At the r2SCAN+rVV10 level, AuAl5Te8 (space group P-42m) shows a highest phonon frequency of 365 cm-1, a highest longitudinal phonon frequency at gamma of 365 cm-1, a mean phonon frequency of 161 cm-1, a Debye temperature of the mean phonon frequency of 310 K, a widest phonon gap of 95 cm-1 and a zero point energy of 30.0 meV/atom.
At the r²SCAN level, MgZr₃N₄ (space group I4/mmm) shows a highest phonon frequency of 590 cm-1, a mean phonon frequency of 356 cm-1, a Debye temperature of the mean phonon frequency of 683 K, a widest phonon gap of 8 cm-1, a zero point energy of 66.2 meV/atom and an isochoric specific heat at 298 K of 0.435 J/(g K).
At the r²SCAN level, MgSe₂ (space group Pnnm) shows a highest phonon frequency of 306 cm-1, a highest longitudinal phonon frequency at gamma of 306 cm-1, a mean phonon frequency of 168 cm-1, a Debye temperature of the mean phonon frequency of 322 K, a widest phonon gap of 43 cm-1 and a zero point energy of 31.2 meV/atom.
At the r²SCAN level, Tm₃Au₃Sb₄ (space group I4̄3d) shows a highest phonon frequency of 180 cm-1, a mean phonon frequency of 102 cm-1, a Debye temperature of the mean phonon frequency of 195 K, a widest phonon gap of 0 cm-1, a zero point energy of 18.9 meV/atom and an isochoric specific heat at 298 K of 0.154 J/(g K).
At the r²SCAN level, Ag₂AlCr₂S₆ (space group C2/m) (remark: may be too low, without LO-TO splitting) shows a highest phonon frequency of 421 cm-1.
According to r²SCAN, BaIr2B2 (space group I4/mmm) has a highest phonon frequency of 682 cm-1, a mean phonon frequency of 283 cm-1, a Debye temperature of the mean phonon frequency of 543 K, a widest phonon gap of 158 cm-1, a zero point energy of 52.7 meV/atom and an isochoric specific heat at 298 K of 0.188 J/(g K).
At the r2SCAN+rVV10 level, BaLa₂S₄ (space group I4̄2d) shows a highest phonon frequency of 304 cm-1, a highest longitudinal phonon frequency at gamma of 304 cm-1, a mean phonon frequency of 164 cm-1, a Debye temperature of the mean phonon frequency of 315 K, a widest phonon gap of 6 cm-1 and a zero point energy of 30.6 meV/atom.
According to r²SCAN, Zn4OS3 (space group P-43m) has a highest phonon frequency of 443 cm-1, a highest longitudinal phonon frequency at gamma of 437 cm-1, a mean phonon frequency of 232 cm-1, a Debye temperature of the mean phonon frequency of 446 K, a widest phonon gap of 54 cm-1 and a zero point energy of 43.2 meV/atom.
At the r2SCAN+U level, Na₂NiV₂O₄F₆·2H₂O (space group P2₁/c) shows a highest phonon frequency of 3631 cm-1, a mean phonon frequency of 602 cm-1, a Debye temperature of the mean phonon frequency of 1155 K, a widest phonon gap of 1837 cm-1, a zero point energy of 112.0 meV/atom and an isochoric specific heat at 298 K of 0.868 J/(g K).
According to r²SCAN, beta-BaZrF₆ (remark: has imaginary modes) has a highest phonon frequency of 595 cm-1 and a highest longitudinal phonon frequency at gamma of 594 cm-1.
At the r²SCAN level, Ca2GeO4 (space group Fddd) shows a highest phonon frequency of 795 cm-1, a highest longitudinal phonon frequency at gamma of 794 cm-1, a mean phonon frequency of 352 cm-1, a Debye temperature of the mean phonon frequency of 675 K, a widest phonon gap of 162 cm-1 and a zero point energy of 65.5 meV/atom.
At the r²SCAN level, KScH₂As₂O₈ (space group C2/c) shows a highest phonon frequency of 3240 cm-1, a highest longitudinal phonon frequency at gamma of 3240 cm-1, a mean phonon frequency of 566 cm-1, a Debye temperature of the mean phonon frequency of 1085 K, a widest phonon gap of 1926 cm-1 and a zero point energy of 105.2 meV/atom.